First-principles data

Calculations on a cubic Ge (110)/cubic CuBr (110) heterostructure with HSE (remark: not checked against measurements) yield a VBO (Ge − CuBr) of 0.99 eV and a CBO (Ge − CuBr) of -0.47 eV. In the lab, the interface of Ge with CuBr shows a valence band offset of 0.7 eV (in size, photoemission) and a conduction band offset of 1.6 eV (in size, photoemission).
Calculations on a tetragonal Ga2Te5 (100)/trigonal Mg3Sb2 (10-11) heterostructure with r2SCAN+rVV10 with HSE06 band edges yield a VBO (Ga2Te5 − Mg3Sb2) of -0.52 eV and a CBO (Ga2Te5 − Mg3Sb2) of 0.46 eV.
Calculations on a tetragonal AlInP2 (112) [zincblende (110)]/tetragonal Ga2AsP (112) [zincblende (110)] heterostructure, lattice match 2 with HSE (remark: not checked against measurements) yield a VBO (AlInP2 − Ga2AsP) of -0.39 eV and a CBO (AlInP2 − Ga2AsP) of 0.03 eV.
With HSE, we obtain for a cubic InAs (100)/tetragonal AlInAs2 (001) [zincblende (100)] heterostructure, lattice match 4 (remark: not checked against measurements) a VBO (InAs − AlInAs2) of 0.18 eV and a CBO (InAs − AlInAs2) of -0.95 eV.
Calculations on P63/mmc WS2(0001) on P-4m2 AlGaAs2(112) [zincblende (110)] with r2SCAN+rVV10 with HSE06 band edges yield a VBO (WS2 − AlGaAs2) of -0.06 eV and a CBO (WS2 − AlGaAs2) of -0.30 eV.
Calculations on a monoclinic YNbO4 (010)/rhombohedral Ga2O3 (01-12) heterostructure with r2SCAN+rVV10 with HSE06 band edges yield a VBO (YNbO4 − Ga2O3) of -0.44 eV and a CBO (YNbO4 − Ga2O3) of 0.11 eV.
With r2SCAN+rVV10, we obtain for a cubic AlAs (110)/tetragonal CuGaSe2 (110) heterostructure, lattice match 3 (remark: this method missed its lab check) a VBO (AlAs − CuGaSe2) of -0.41 eV and a CBO (AlAs − CuGaSe2) of 0.69 eV.
With r2SCAN+rVV10 with HSE06 band edges, we obtain for an orthorhombic Sr2Ta2O7 (010)/tetragonal BaTiO3 (110) heterostructure a VBO (Sr2Ta2O7 − BaTiO3) of -0.97 eV and a CBO (Sr2Ta2O7 − BaTiO3) of 0.10 eV.
Calculations on a tetragonal Ba2ZrO4 (001)/tetragonal Ca4P2O (001) heterostructure with r2SCAN+rVV10 with HSE06 band edges yield a VBO (Ba2ZrO4 − Ca4P2O) of -2.45 eV and a CBO (Ba2ZrO4 − Ca4P2O) of 0.13 eV.
With r2SCAN+rVV10 with HSE06 band edges, we obtain for a trigonal SrMg2As2 (10-11)/trigonal Ge3N4 (10-10) heterostructure a VBO (SrMg2As2 − Ge3N4) of 1.83 eV and a CBO (SrMg2As2 − Ge3N4) of -0.14 eV.
With r2SCAN+rVV10 with HSE06 band edges, we obtain for a tetragonal HfO2 (001)/cubic C (100) heterostructure a VBO (HfO2 − C) of -3.77 eV and a CBO (HfO2 − C) of -2.77 eV. Experimentally, C on HfO2 has a Schottky barrier for electrons of 2.05 eV (graphene contact). Experimentally, the interface of C with HfO2 has a valence band offset of 2.6 eV (C's edge is the higher, 120 C ALD film on H-terminated diamond).
With HSE, we obtain for F-43m GaAs(110) on F-43m AlAs(110) a VBO (GaAs − AlAs) of 0.55 eV. As measured, the interface of GaAs with AlAs has a valence band offset of 0.44 eV (in size, photoemission).
With r2SCAN+rVV10 with HSE06 band edges, we obtain for P63/mmc WS2(0001) on Fm-3m CeO2(111) a VBO (WS2 − CeO2) of 1.50 eV and a CBO (WS2 − CeO2) of -0.47 eV.
With r2SCAN+rVV10 with HSE06 band edges, we obtain for F-43m BAs(110) on Fm-3m MgS(100) a VBO (BAs − MgS) of 1.38 eV and a CBO (BAs − MgS) of -0.70 eV.
Calculations on a rhombohedral CaPdF6 (11-20)/tetragonal PrOCl (001) heterostructure with r2SCAN+rVV10 with HSE06 band edges (remark: 4f levels left out) yield a VBO (CaPdF6 − PrOCl) of -2.51 eV and a CBO (CaPdF6 − PrOCl) of -3.97 eV.
Calculations on a tetragonal CdSiAs2 (110)/cubic Ge (110) heterostructure with HSE (remark: not checked against measurements) yield a VBO (CdSiAs2 − Ge) of -0.79 eV and a CBO (CdSiAs2 − Ge) of -0.04 eV.
Calculations on a tetragonal HfO2 (001)/hexagonal BN (0001) heterostructure with r2SCAN+rVV10 with HSE06 band edges yield a VBO (HfO2 − BN) of -2.25 eV and a CBO (HfO2 − BN) of -1.47 eV.
With r2SCAN+rVV10 with HSE06 band edges, we obtain for P63mc AlN(11-20) on P42/nmc ZrO2(100) a VBO (AlN − ZrO2) of 1.51 eV and a CBO (AlN − ZrO2) of 1.46 eV.
Calculations on a tetragonal KN3 (100)/trigonal PtS2 (0001) heterostructure with r2SCAN+rVV10 with HSE06 band edges yield a VBO (KN3 − PtS2) of -0.50 eV and a CBO (KN3 − PtS2) of 3.82 eV.
With r2SCAN+rVV10 with HSE06 band edges, we obtain for an orthorhombic Ag2O3 (010)/cubic AlP (100) heterostructure a VBO (Ag2O3 − AlP) of -0.81 eV and a CBO (Ag2O3 − AlP) of -1.38 eV.
With r2SCAN+rVV10 with HSE06 band edges, we obtain for an orthorhombic GeSe (100)/tetragonal Ca4Bi2O (001) heterostructure a VBO (GeSe − Ca4Bi2O) of -0.94 eV and a CBO (GeSe − Ca4Bi2O) of -0.53 eV.
With r2SCAN+rVV10, we obtain for a tetragonal CdSnAs2 (110)/cubic GaSb (110) heterostructure (remark: not checked against measurements) a VBO (CdSnAs2 − GaSb) of -0.56 eV and a CBO (CdSnAs2 − GaSb) of -0.85 eV.
With r2SCAN+rVV10 with HSE06 band edges, we obtain for a cubic SrTe (100)/orthorhombic BaSiO3 (001) heterostructure a VBO (SrTe − BaSiO3) of 3.19 eV and a CBO (SrTe − BaSiO3) of -1.07 eV.
Calculations on a trigonal Te (10-10)/orthorhombic BaCu2S2 (001) heterostructure with r2SCAN+rVV10 with HSE06 band edges yield a VBO (Te − BaCu2S2) of 0.59 eV and a CBO (Te − BaCu2S2) of -1.03 eV.
Calculations on R-3m TlSbTe2(10-14) on P4/nmm PrOCl(001) with r2SCAN+rVV10 with HSE06 band edges (remark: 4f levels left out) yield a VBO (TlSbTe2 − PrOCl) of 3.58 eV.
Calculations on Cmcm TlI(111) on P41212 SiO2(100) with r2SCAN+rVV10 with HSE06 band edges yield a VBO (TlI − SiO2) of 3.30 eV.
Calculations on a tetragonal PrOBr (001)/hexagonal MgMoN2 (10-12) heterostructure with r2SCAN+rVV10 with HSE06 band edges (remark: 4f levels left out) yield a VBO (PrOBr − MgMoN2) of -3.00 eV and a CBO (PrOBr − MgMoN2) of 1.09 eV.
With r2SCAN+rVV10 with HSE06 band edges, we obtain for an orthorhombic MoO3 (100)/cubic ZnS (110) heterostructure a VBO (MoO3 − ZnS) of -2.38 eV and a CBO (MoO3 − ZnS) of -2.58 eV.
Calculations on R-3m MgAl2Se4(0001) on Fd-3m Si(111) with r2SCAN+rVV10 with HSE06 band edges yield a VBO (MgAl2Se4 − Si) of -0.37 eV and a CBO (MgAl2Se4 − Si) of 0.47 eV.
With HSE, we obtain for a tetragonal AgAlSe2 (101)/tetragonal CuInSe2 (101) heterostructure (remark: not checked against measurements) a VBO (AgAlSe2 − CuInSe2) of -0.76 eV and a CBO (AgAlSe2 − CuInSe2) of 0.82 eV.
With r2SCAN+rVV10 with HSE06 band edges, we obtain for a cubic CdS (110)/cubic CuI (110) heterostructure (remark: not checked against measurements) a VBO (CdS − CuI) of -1.18 eV and a CBO (CdS − CuI) of -1.63 eV.
With r2SCAN+rVV10 with HSE06 band edges, we obtain for a tetragonal AlInP2 (112) [zincblende (110)]/orthorhombic Ag5SbS4 (010) heterostructure a VBO (AlInP2 − Ag5SbS4) of -0.02 eV and a CBO (AlInP2 − Ag5SbS4) of 0.68 eV.